{"compound": "hydrogen interstitial (H_i) in amorphous In-Hf oxide with In:Hf = 5:1", "system": "mean over O sites bonded to 2 In + 2 Hf", "method": "DFT-r2SCAN", "remark": "a learned potential made the glass; not checked against measurements", "relative energy with respect to the average oxygen site, charge +1 [eV]": 0.02}